First-principles data

Compound; Symmetry; System; Functional; Result
LiMg intermetallic; #187; -; PBEsol; bulk resistivity × MFP, c direction 12.40 10⁻¹⁶ Ω m²
PtPdNi2Si2 (platinum palladium nickel silicide); #99; +1.6% strain applied along the [001] axis; r²SCAN; "bulk resistivity × MFP, c direction 33.89 10⁻¹⁶ Ω m²; elastic strain energy 2.693 meV atom⁻¹; uniaxial stress (tension positive) 4.134 GPa"
TiMo2Ga intermetallic; #123; -; PBEsol; bulk resistivity × MFP, c direction 12.99 10⁻¹⁶ Ω m²
LaNiGe2Si; #107; -; r²SCAN; bulk resistivity × MFP, c direction 46.77 10⁻¹⁶ Ω m²
HfCuAl intermetallic; #129; -; r²SCAN; bulk resistivity × MFP, c direction 26.07 10⁻¹⁶ Ω m²
Ta2ZnAl intermetallic; #139; -; r²SCAN; bulk resistivity × MFP, c direction 13.39 10⁻¹⁶ Ω m²
Ni4BP; P4/mmm; -; r²SCAN; bulk resistivity × MFP, c direction 6.213 10⁻¹⁶ Ω m²
Ag5Se (silver selenide); #189; -; PBEsol; bulk resistivity × MFP, c direction 16.35 10⁻¹⁶ Ω m²
Cu2In2Sn; P-3m1; -; PBEsol; bulk resistivity × MFP, c direction 9.626 10⁻¹⁶ Ω m²
BaAu2Al3; P6/mmm; -; r²SCAN; bulk resistivity × MFP, c direction 12.46 10⁻¹⁶ Ω m²
NbO; Pm-3m; +1% uniaxial strain along [111], other dimensions held; PBEsol; "bulk resistivity × MFP, c direction 10.38 10⁻¹⁶ Ω m²; elastic strain energy 1.572 meV atom⁻¹; uniaxial stress (tension positive) 4.055 GPa"
ZrW3Ge2 (zirconium tungsten germanide); #107; -; r²SCAN; bulk resistivity × MFP, c direction 67.28 10⁻¹⁶ Ω m²